DFT results

β-Ga2O3(010) slab with a fluorinated surface holding 11.6 F per nm², top Ga atom (originally bonded to 3 F and 2 O) carrying 2 CO, 1.37 nm^2 surface supercell by r²SCAN+rVV10 (remark: a state may be metastable; the surface is metastable, as it has a lower form) → Bader atomic charge of Ga 2.01 e, total Bader charge on the ligands 0.16 e, outward relaxation of the Ga atom 0.15 Å, shortest gallium–surface bond length 1.86 Å, residual coordination number of the Ga atom to the surface 4